Compound & Symmetry & Case & Method & Remark & Result \\
\hline
lithium magnesium germanate & Pc & - & r²SCAN's bands fitted to HSE06's (with spin-orbit coupling) & - & HSE06+SOC band gap of the bands used 5.90 eV \\
Ca$_3$VN$_3$ & Cmcm & - & r2SCAN & - & calculated density 3.20 g/cm³; energy relative to competing phases -38 meV atom⁻¹; cohesive energy (E$_{coh}$) 4.88 eV per atom \\
IrTe$_6$Cl$_3$ & R$\bar{3}$c & - & r²SCAN's bands fitted to HSE06's (with spin-orbit coupling) & - & HSE06+SOC band gap of the bands used 1.28 eV \\
Bi4InSe7 & P-3m1 & - & r²SCAN+rVV10, for the best-conducting or the mean polarisation & above a zero of ε1 at 0.35 eV that is too damped to count & lowest plasmon energy (best-conducting or mean polarization) 16.33 eV \\
Sc$_3$MoN$_4$ & P2/c & - & HSE06 & - & calculated E$_{gap}$ 1.27 eV \\
La$_3$ZnO & Imma & (101) facet & r²SCAN+rVV10 & - & surface energy γ 1.04 J m-2 \\
cristobalite-type boron arsenate & - & - & r2SCAN & - & calculated E$_{gap}$ 5.48 eV \\
MgBeGe$_2$As$_4$ & I$\bar{4}$ & - & r2SCAN & - & highest principal lattice thermal conductivity (LTC) at 300 K from an r2SCAN phonon BTE calculation 22.83 W/m·K \\
V$_6$Mo & R$\bar{3}$ & (14$\bar{5}$0) facet & r2SCAN & - & electron work function 4.79 eV \\
InAl$_2$P$_3$ & Cc & - & ensemble Monte Carlo (on r²SCAN's valleys corrected by HSE06) & - & electron drift velocity at 100 kV/cm and 600 K 0.78 10⁷ cm/s \\
Ti3AlC & Pm-3m & (310) surface & r2SCAN & - & surface energy γ 2.51 J m-2 \\
Gd3BiO3 & C2/m & - & r2SCAN & - & calculated density 8.81 g/cm³; energy relative to competing phases 8 meV atom⁻¹; cohesive energy (E$_{coh}$) 6.23 eV per atom \\